When CsN$_{3}$ (P4/mmm, tetragonal) is calculated with DFT (LDA), the hole mass (harmonic mean over directions) is 2.017 m_e, the elastic constant C11 is 38.80 GPa, the elastic constant C12 is 13.00 GPa, the elastic constant C13 is 17.72 GPa and the elastic constant C33 is 65.18 GPa. We ran DFT-PBEsol on GaIn2AlO6 (R3) and found that its volume is 10.8 Å³/atom. We ran DFT-PBE on a nanosheet of Hf$_{4}$Se$_{4}$TeS$_{3}$ and found that its energy of formation is -1.42 eV/atom. We ran DFT-PBEsol on Ba2ZnMoO6 (Fm-3m) (at 12 GPa) and found that its calculated smallest direct gap is 2.513 eV. We ran DFT-r2SCAN on SnTaZrS$_{6}$ (P3m1, trigonal) (at 4 GPa) and found that its density of states within about 0.2 eV of the Fermi level is 0.248 states/eV per atom. When ZrPb$_{2}$GeO$_{6}$ (Pmm2, orthorhombic) is calculated with PBE+D3(BJ), the lattice constant a is 3.941 Å, the lattice constant b is 7.658 Å, the lattice constant c is 4.561 Å, the density is 8.134 g/cm³ and the mean distance to the nearest neighbour is 2.007 Å. We ran optB88-vdW on GaAlP2 (P3m1) (+1.5% uniaxial strain along [11-20], other dimensions held) (remark: doubtful) and found that its mean electron mass is 0.38 m_e. We ran rev-vdW-DF2 on TaBiCa$_{2}$O$_{6}$ (Pmm2, orthorhombic) and found that its energy of formation is -2.57 eV/atom.